First-principles data

When O3 on amorphous SiO2 with 4.1 Si-CH3 groups/nm² (molecular adsorption, coverage 0.69 nm⁻²) is calculated with HSE06-D3//r2SCAN+rVV10 (remark: not checked against measurements; one small patch, and a learned potential made the glass; at best metastable, as a reacted form is lower in r2SCAN+rVV10), the adsorption energy (negative if bound) is -0.25 eV.

When SiH3(NMe2) adsorbed on bare rutile TiO2(110) (molecular adsorption, coverage 0.87 nm⁻²) is calculated with HSE06-D3//r2SCAN+rVV10 (remark: not checked against measurements; depends on the slab's thickness; at best metastable, as a reacted form is lower in r2SCAN+rVV10), the adsorption energy (negative if bound) is -1.33 eV.

We ran HSE06-D3//r2SCAN+rVV10 on AlCl3 adsorbed on the clean Cu2O(111) surface (molecular adsorption, coverage 0.81 nm⁻²) (remark: not checked against measurements; distant slab atoms move, so it may depend on the cell's size; counts from the monomer, though the vapour can be largely dimers; the surface is metastable, as it has a lower form) and found that its adsorption energy (negative if bound) is -3.93 eV.

We ran RPBE on atomic O adsorbed on Pt(111), with a quarter layer of O in fcc hollows (2×2) (adsorbate density 0.94 nm^-2) (remark: not checked against measurements) and found that its adsorption energy (negative if bound) is -3.24 eV and its adsorption energy (against half a free O2 molecule) is -0.34 eV.

We ran r2SCAN+rVV10 on NH3 adsorbed on bare monoclinic HfO2(001) (coverage 0.95 per nm², intact) (remark: the surface is metastable, as it has a lower form) and found that its adsorption energy (negative if bound) is -1.64 eV.

When phenol adsorbed on bare TiN(100) (molecular adsorption, coverage 0.86 nm⁻²) is calculated with vdW-DF2 (remark: the same calculation in r2SCAN+rVV10 missed its lab check), the adsorption energy (negative if bound) is -0.78 eV.

When SiF4 bound to the silicon-terminated (10-11) face of hexagonal-phase MoSi2 is calculated with RPBE//rev-vdW-DF2 (remark: the same calculation in rev-vdW-DF2 missed its lab check), the adsorption energy (negative if bound) is 0.08 eV and the formation energy (against HF(g), SiH4(g) and H2(g)) is -4.55 eV.

We ran r2SCAN+rVV10 on HNEtMe adsorbed on Si(100)-(2×1), with one OH and one H on each dimer, and every OH on the same side of the row (molecular adsorption, coverage 0.85 nm⁻²) (remark: not checked against measurements) and found that its adsorption energy (negative if bound) is -0.91 eV.

We ran rev-vdW-DF2 on Ni(PF3)4 adsorbed on Ni/Si-terminated NiSi(111) precovered with 13.0 Si per nm² (1.54 nm² cell) (remark: this method missed its lab check on clean surfaces; the search may have missed a lower arrangement of the layer) and found that its adsorption energy (negative if bound) is -0.56 eV and its change in adsorption energy from the clean surface (positive if weaker) is -0.03 eV.

When imidazole adsorbed on Si0.5Ge0.5(100)-(2×1), with one H on each dimer atom (molecular adsorption, coverage 0.82 nm⁻²) is calculated with RPBE-D3//r2SCAN+rVV10 (remark: not checked against measurements; one random arrangement of the alloy), the adsorption energy (negative if bound) is -0.32 eV.

We ran HSE06-D3//r2SCAN+rVV10 on C2H4 adsorbed on bare rutile SnO2(110) (coverage 0.78 per nm², intact) (remark: depends on the slab's thickness) and found that its adsorption energy (negative if bound) is -1.80 eV.

When Nb(OEt)5 adsorbed on hydroxylated α-Al2O3(0001), with 15.3 bridging OH per nm² (molecular adsorption, coverage 0.73 nm⁻²) is calculated with HSE06-D3//r2SCAN+rVV10 (remark: not checked against measurements; counts from the monomer, though the vapour can be largely dimers), the adsorption energy (negative if bound) is -2.07 eV.